DFT results

[DFT-r2SCAN] magnesium indium nitride (Mg3InN) (Pm-3m), (111) slab: E_surf = 1.03 J/m²
[DFT-r2SCAN] NaCa2OsO6 (P21/c), (10-2) surface: E_surf = 0.78 J/m²
[DFT-r2SCAN] NiRu3 (P63/mmc), (10-10) surface, no spin: E_surf = 2.81 J/m²
[DFT-r2SCAN] Zr3GeSi (Cmmm), (210) slab: E_surf = 2.05 J/m²
[DFT-r2SCAN] K2LiGaF6 (Fm-3m), (210) surface: E_surf = 0.56 J/m²
[DFT-r2SCAN] Cu3TaSe2S2 (Cmm2), (001) surface: E_surf = 0.48 J/m²
[DFT-r2SCAN] Sc5MgIn2 (Amm2), (011) surface: E_surf = 1.20 J/m²
[DFT-r2SCAN] Ca3Cu4Si4 (Immm), (017) surface: E_surf = 1.07 J/m²
[DFT-r2SCAN] strontium zinc arsenide (SrZn2As2) (P-3m1), (10-11) slab: E_surf = 0.43 J/m²
[DFT-r2SCAN] intermetallic Pd3Al2 (I4/mmm), (001) slab: E_surf = 1.52 J/m²
[DFT-r2SCAN] CdPo (F-43m), (100) slab: E_surf = 0.25 J/m²
[r²SCAN+rVV10] zinc-blende InAs (F-43m), (331) slab: E_surf = 0.89 J/m²; vs experiment: InAs (F-43m): surface energy = 0.43 J/m² (single crystal, (110) face, indentation)
[DFT-r2SCAN] intermetallic Sc2Ni2Zn (Immm), (001) slab, ISPIN = 1: E_surf = 1.55 J/m²
[DFT-r2SCAN] scandium zinc silicide (Sc2ZnSi2) (C2/m), (31-1) slab: E_surf = 1.34 J/m²
[r²SCAN+rVV10] chalcopyrite MgGeAs2, (001) slab: E_surf = 0.93 J/m²
[DFT-r2SCAN] HgBeTe2 (I-42d), (110) surface: E_surf = 0.26 J/m²